[DFT (r2SCAN)] Ti7Sr8GeO24 (R-3, no. 148): cell volume per atom = 11.8 Å^3/atom
[r²SCAN+rVV10] HoYCl6 (holmium yttrium chloride) (F222, no. 22), (110) facet: adsorption energy of CO calculated with this run's functional = -0.68 eV
[DFT (PBE)] CeLu3N4 (cerium lutetium nitride) (Pm-3m, no. 221): total magnetic moment per atom = 0.00 μ_B/atom
[HSE (33% exact exchange)] magnesium-doped GaN with a dopant concentration of 10^15.3 cm⁻³, annealed at 950 °C after growth at 1050 °C, an anion share of 1 and a hydrogen partial pressure of 10^0 bar (remark: hydrogen from H2 or its compound with the anion, whichever gives it the lower chemical potential): acceptor transition level relative to the VBM = 0.461 eV
[r²SCAN+rVV10] HgCd2Br4Cl2 (R-3m): total magnetic moment per atom = 0.00 μ_B/atom
[PBEsol interface lineup with HSE06 bulk band edges including spin-orbit coupling] CoSi2–Si junction (type B, doping density N = 3 × 10²⁰ cm⁻³): electron Schottky barrier = 0.670 eV
[RPBE] Mg2Pt2BiSb (magnesium platinum bismuth antimonide) (R3m, no. 160), (0001) facet (remark: on the Mg side of (0001), nearest to Pt): E_a(H2(g) dissociative adsorption, RPBE) = 0.57 eV, RPBE transition-state energy for H2 dissociation = 0.57 eV, final-state energy E_FS for H2 dissociation (adjacent fragments, RPBE) = -0.12 eV
[HSE06+D3] SnS2Br2 (P2_1/c, no. 14): E_form = -0.46 eV atom⁻¹
[DFT (r2SCAN)] Ba2Sc2O5 (Ima2): D_calc = 5.03 g/cm³, ΔE vs. competing phases = 33 meV/atom, energy of cohesion = 6.32 eV atom⁻¹
[DFT (r2SCAN)] ZnIr2Se4 (zinc iridium selenide) (Fd-3m, no. 227): E_form = -0.49 eV atom⁻¹
[hybrid DFT (HSE06)] KNaMg2H6 (Fm-3m): theoretical E_gap = 3.84 eV
[r²SCAN] GaAs with Cd impurities at 10^17 cm⁻³, grown at 700 °C under conditions corresponding to 0.4 on a scale from anion-poor (0) to anion-rich (1) (remark: an upper limit): log10 of the compensating charge concentration in cm⁻³ = 12